compound, space group, case, method, remark, result
reactant-side complex in the gas-phase protolytic ligand exchange HfI4 + CH3C(O)OH → Hf(CH3C(O)O)I3 + HI, -, singlet, ωB97X-D3(BJ), -, entropy at 298 K and 1 bar relative to the separated reactants -152.0 J/(mol K); total Hirshfeld charge on the first reactant's atoms -0.22 e
α-Ga2O3 (R-3c) with F on 1.04% of the O sites (6.5×10²⁰ cm⁻³), -, "periodic array of neutral dopants, at the undoped r2SCAN lattice, site symmetry 2", r²SCAN, not checked against measurements, mean nearest-neighbor distance of F 2.151 Å; shortest nearest-neighbor distance of F 2.022 Å; longest nearest-neighbor distance of F 2.279 Å; displacement of F from the lattice site 0.13 Å; mean nearest-neighbor distance of the replaced atom in the undoped host 1.999 Å
Ga vacancy near the interface of coherently strained Al0.25Ga0.75N on GaN(0001), -, "3.6 Å into the GaN from interface 1, the Ga face, (0001), of GaN against Al0.25Ga0.75N, at a site bonded to 4 N", TASK, one site in one model; one charge is only metastable; the defect moves or rebonds away from this site; a broken-symmetry spin state; the same calculation in HSE06 missed its lab check, transition level above valence band of GaN (+2/+1) -0.34 eV
formation of CuH(CH3)I from CuI and CH4 by gas-phase oxidative addition, -, -, CCSD(T)//ωB97X-D3(BJ), "the same calculation in ωB97M-V missed its lab check on transition metals' reaction enthalpies; a large T1 diagnostic; a species has a lower, rearranged form; a species is a high-lying triplet, not what would really form", reaction enthalpy at 298 K 272.0 kJ/mol
HfF4(-111) slab, -, "ligand transfer F* + HCl → Cl* + HF, which hands Cl to a top Hf atom (originally bonded to 6 F), 1.78 nm² cell", r2SCAN+rVV10, not checked against measurements, "adsorption energy before reaction (negative if bound) -0.52 eV; reaction energy (from the separated reactants to the separated products) 0.22 eV; reaction energy (from the separated reactants to the adsorbed products, before desorption) -0.23 eV; desorption energy of the gaseous product 0.44 eV"
silicon carbodiimide nitride (Si2CN4), Aea2, Zn on the Si site (Zn_Si), r2SCAN with HSE06 band edges + a polaron self-interaction correction, -, zero phonon line (electron capture at charge -1) 3.36 eV; relaxation energy (electron capture at charge -1) 0.70 eV; mean phonon energy (electron capture at charge -1) 98 meV; lower bound on the Huang Rhys factor (electron capture at charge -1) 7.1; classical barrier to nonradiative capture (electron capture at charge -1) 2.53 eV; emission width at 300 K (electron capture at charge -1) 0.63 eV
gas-phase formation of Ga(CH3)2Br and BBr2CH3 from Ga(CH3)3 and BBr3 via ligand exchange, -, -, ωB97X-D3(BJ), -, reaction entropy at 298 K and 1 bar 11.7 J/(mol K); zero-point contribution to the reaction enthalpy 5.3 kJ/mol
an intermediate of the gas-phase ligand exchange Rh(CH3)3F3 + Al(CH3)3 → Rh(CH3)4F2 + Al(CH3)2F, -, "doublet, whose only reacting bonds are the old Rh-F and the new Al-F", ωB97X-D3(BJ), "a species has a lower, rearranged form", entropy at 298 K and 1 bar relative to the separated reactants -147.3 J/(mol K)
gas-phase dissociative ionization e⁻ + La(SMe)3 → La(SMe)2 + SMe⁺ (rearranged) + 2 e⁻, -, -, r2SCAN-D4//ωB97X-D3(BJ), not checked against measurements, thermochemical threshold energy at 0 K 11.71 eV
adsorbed SiH3 on Si-terminated NiSi2(111) carrying 15.6 pre-adsorbed Ni per nm², -, 1.15 nm² cell, optB88-vdW//rev-vdW-DF2, the same calculation in rev-vdW-DF2 missed its lab check on clean surfaces, formation energy (against SiH4(g) and H2(g)) -1.47 eV; change in adsorption energy from the clean surface (positive if weaker) -0.80 eV
Rh(acac)3 adsorbed on Rh(211) precovered with 0.6 CH3 per nm², -, "1.78 nm² cell, acac: acetylacetonate", optB88-vdW//rev-vdW-DF2, the same calculation in rev-vdW-DF2 missed its lab check on clean surfaces, adsorption energy (negative if bound) -2.98 eV; change in adsorption energy from the clean surface (positive if weaker) 0.00 eV
"CdTe:Cu (F-43m, N_Cu = 9.0×10²⁰ cm⁻³, 6.25% of Cd sites)", -, "periodic array of neutral dopants, at the undoped r2SCAN+rVV10 lattice, no spin-orbit coupling", HSE06 on r2SCAN geometries, not checked against measurements, "band velocity relative to the undoped band's (corrected for the array's band folding, at the Fermi surface) 1; spectral weight kept by the unfolded band (at the Fermi surface) 78 %; share of the band on Cu (at the Fermi surface) 11 %; share of the band on the replaced atom before doping (at the Fermi surface) 1.0 %"
metal-ferroelectric-metal stack of (111)-oriented Pca2_1 Hf0.5Zr0.5O2 and Pt(111) electrodes at zero bias, -, "6 cation planes thick, ordered alloy, fcc Pt strained to fit the film, abrupt single-domain model, polarization counted from cubic fluorite, with 1 O removed for each outermost cation at its top interface, polarized away from the top interface, at the interface that the polarization points toward", r2SCAN+rVV10, not checked against measurements, areal density of contacts from the film's Zr to the electrode's Pt 13.3 per nm²; shortest length of contacts from the film's Zr to the electrode's Pt 2.90 Å; mean length of contacts from the film's Zr to the electrode's Pt 3.24 Å
monoclinic ZrO2, P21/c, "Ge on Zr's site next to Nb on Zr's site, in its lowest form at each charge", HSE06, the supercell may bias an open shell's anisotropy; not checked against measurements, "change in formation energy at a hydrostatic volume change of -1.5% (charge -2, Fermi level at the valence band top) 146 meV; change in formation energy at a hydrostatic volume change of +1.5% (charge -2, Fermi level at the valence band top) -112 meV; change in formation energy at -2% biaxial strain in the (001) plane (charge -2, Fermi level at the valence band top) 329 meV; change in formation energy at +2% biaxial strain in the (001) plane (charge -2, Fermi level at the valence band top) -321 meV; change in formation energy at -1% strain under uniaxial stress along [100] (charge -2, Fermi level at the valence band top) 126 meV; change in formation energy at +1% strain under uniaxial stress along [100] (charge -2, Fermi level at the valence band top) -126 meV"
ditungsten carbide (W2C), P-31m, "Cd on the C site (Cd_C), the lowest of the inequivalent sites", optB86b-vdW on r2SCAN geometries, not checked against measurements, solution energy (against bulk Cd and diamond) 6.95 eV
insertion channel of the gas-phase SiHCl + Sn(CH3)4 reaction leading to Sn(SiHClCH3)(CH3)3, -, -, r2SCAN-D4//ωB97X-D3(BJ), -, reaction enthalpy at 298 K -249.8 kJ/mol
amorphous InGaZnO4 with 6.9 OH per nm², -, "band of the bend of OH bonded to two Zn (the lower in wavenumber of 2 such; one mode per cell) at the reacting site before the step O-AlCl2* + H2O → O-AlCl(OH)* + HCl (earlier: AlCl3 monomer binds at O-H and loses Cl as HCl), 1.2 nm² cell", r2SCAN+rVV10, "not checked against measurements; one small patch, and a learned potential made the glass", "infrared intensity (per cell, field normal to the surface) 0.5 km/mol"
"amorphous multicomponent oxide with In, Ga and Zn cations in a mole ratio of 3:2:1", -, "O atom (of a hydroxyl; neighbours Ga at 2.04 Å (which has 5 O), Zn at 2.19 Å (5 O), In at 2.21 Å (7 O); H at 0.974 Å; 0.97 Å from the defect) at interstitial H (charge +1; as a hydroxyl; nearest metals Zn at 2.3 Å, Ga at 2.4 Å, In at 2.6 Å, Ga at 3.0 Å and In at 3.0 Å)", LAK ΔSCF on r2SCAN geometries, "a learned potential made the glass; without the cell's charged background, about 0.2 eV higher per unit of positive charge", core-level O 1s binding-energy shift (relative to its element's mean in the defect-free film) 1.67 eV
SiH3N(CH3)2 on (010)-oriented ScSi with a mixed Sc/Si terminating layer (crystal axes chosen so that c < a < b), -, -, optB88-vdW//rev-vdW-DF2, "the same calculation in rev-vdW-DF2 missed its lab check; some starts fell apart, so it may be short-lived", "adsorption energy (negative if bound) -1.73 eV; formation energy (against CH4(g), NH3(g), SiH4(g) and H2(g)) -0.16 eV"
"amorphous multicomponent oxide with In, Ga and Zn cations in a mole ratio of 1:3:2", -, "In atom (bonded to 5 O at 2.04 to 2.18 Å), defect-free, quenched sample 8", HSE06 on r2SCAN geometries, "such values missed their lab check, which had only other elements; a learned potential made the glass", quadrupole coupling C_Q of ¹¹⁵In -126 MHz
"pre-fluorinated wurtzite ZnO(10-10) (rearranged, F-bearing) that has lost 1.5 O/nm² and gained 2 F in place of each lost atom", -, "reaction O(surface) + 2 HF(g) → 2 F(surface) + H2O(g), 1.34 nm² cell", r2SCAN+rVV10, "not checked against measurements; a rebuilt layer, which a real surface needn't reach", mean reaction energy (from zero up to this coverage) -1.01 eV; mean reaction energy (from 0.7 per nm² up to this coverage) -1.11 eV
6-layer MoS2 in the AbA/BcB/AbA/BcB/CaC/BcB stacking order, -, "sites lettered from the bottom, anions in capitals", r2SCAN+rVV10, not checked against measurements, share of the valence band maximum on layer 6 from the bottom 8 %; conduction band minimum relative to the vacuum above (at K) -4.445 eV; share of the conduction band minimum on layer 1 from the bottom 0.00 %; share of the conduction band minimum on layer 2 from the bottom 0.00 %; share of the conduction band minimum on layer 3 from the bottom 100 %; share of the conduction band minimum on layer 4 from the bottom 0.00 %
a-In-Ga-O (cation ratio In:Ga = 1:2), -, "In atom (bonded to 6 O at 2.00 to 2.61 Å), defect-free, quenched sample 7", HSE06 on r2SCAN geometries, "such values missed their lab check, which had only other elements; a learned potential made the glass", quadrupole coupling C_Q of ¹¹⁵In -371 MHz
ordered Hf0.5Zr0.5O2, Pc, "W–H defect pair (W_Hf–H_i), polar orthorhombic phase, Hf and Zr in alternate (001) planes, charge 0, spin 1/2, about C1 symmetry, nucleus: Zr with 7 O at 2.04 to 2.26 Å, 3.49 Å from the atom with the most spin", DD-PBE0 on HSE06 geometries, hardly checked against measurements for such a metal; the isotropic part lacks core polarization, axial ⁹¹Zr hyperfine coupling b (A∥ = a + 2b) 0.40 MHz
(101) surface of α-cristobalite SiO2 with 4.9 Q³ silanols/nm², -, "band of the antisymmetric Ru-C stretch of C bonded to O and Ru (mixed with the torsion of OH bonded to Si; one mode per cell) at the reacting site after the step Ru(chd)(CO)3 → Ru(chd)(CO)2* + CO (chd = 1,3-cyclohexadiene), 1.6 nm² cell", rev-vdW-DF2, such values missed their lab check in r2SCAN+rVV10; the product may have lower forms, harmonic wavenumber 499 cm-1
an extra Ni atom in amorphous As2Se3, -, "charge +3, Fermi level at mid-gap, mean over cells' lowest sites", PBEsol on r2SCAN geometries, not checked against measurements; a learned potential made the glass; charge or spin leaves the guest in some cells; the guest binds to a flaw of the glass in some cells, solution energy (against bulk Ni) 1.49 eV; solution energy (against a free Ni atom) -3.97 eV
the gas-phase ligand exchange Ni(CH2CHCH2)Cp + SiH2I2 → NiCpI + SiH2ICH2CHCH2, -, -, ωB97M-V//ωB97X-D3(BJ), not checked against measurements, reaction enthalpy at 298 K -28.3 kJ/mol; Gibbs energy of reaction at 100 °C and 1 bar -39.3 kJ/mol; Gibbs energy of reaction at 200 °C and 1 bar -41.4 kJ/mol; Gibbs energy of reaction at 300 °C and 1 bar -43.2 kJ/mol; Gibbs energy of reaction at 400 °C and 1 bar -44.9 kJ/mol
diamond (carbon), -, "N–S defect pair (N_C–S_C), charge +2, spin 1/2, about C3v symmetry, nucleus: S with 3 C at 1.68 Å and 1 N at 1.98 Å, part of the defect, 1.98 Å from the atom with the most spin", r2SCAN on HSE06 geometries, -, quadrupole coupling eQVzz/h of ³³S 20.5 MHz; net spin on the atom (in its Voronoi cell) 0.368 electrons
fluorinated monoclinic HfO2(-111) surface (18.3 F/nm²), -, "C atom (bonded to 2 O and C) of intact adsorbed CF3COOH, coverage 0.76 per nm²", PBEsol ΔSCF on r2SCAN+rVV10 geometries, "its lab check passed, but had no case like this; the surface is metastable, as it has a lower form; a bond of the surface opens; less sure, as electrons probably drifted into a level that the hole pulls down", "core-level C 1s binding energy (from the vacuum level of the adsorbate-free surface, calibrated to one measured line) 296.43 eV"
vanadium aluminum carbide (V2AlC), P6_3/mmc, "O bound to the V vacancy, O next to 3 Al and 1 V, including the vacancy's formation, O taken from H2O with release of H2, removed V referred to the pure element", r²SCAN, not checked against measurements, solution energy (without zero-point energy) 2.51 eV; solution energy (with zero-point energy) 2.31 eV
gaseous TiCl3(hfac), -, name: trichloro(hexafluoroacetylacetonato)titanium, binary-encounter-Bethe (BEB) theory on G0W0 levels//ωB97X-D3(BJ), not checked against measurements, total electron-impact ionization cross section at 12 eV 0.244 Å²; total electron-impact ionization cross section at 15 eV 2.57 Å²; total electron-impact ionization cross section at 20 eV 7.86 Å²; total electron-impact ionization cross section at 30 eV 17.2 Å²; total electron-impact ionization cross section at 50 eV 26.5 Å²; total electron-impact ionization cross section at 70 eV 29.6 Å²
reaction Co(CH3CH(CH2)CH3)(tmeda)Cl* → Co(tmeda)Cl* + CH3CH(CH2)CH3* on Al/Co-terminated CoAl(110), -, tmeda: tetramethylethylenediamine, harmonic transition-state theory on RPBE//rev-vdW-DF2, a bond is so stretched that an adsorbate may be little more than its pieces; no saddle was found on the path; further bonds break past the saddle, log10 of the forward rate constant in s⁻¹ (200 °C) 9.8; log10 of the forward rate constant in s⁻¹ (300 °C) 10.4; log10 of the forward rate constant in s⁻¹ (400 °C) 10.9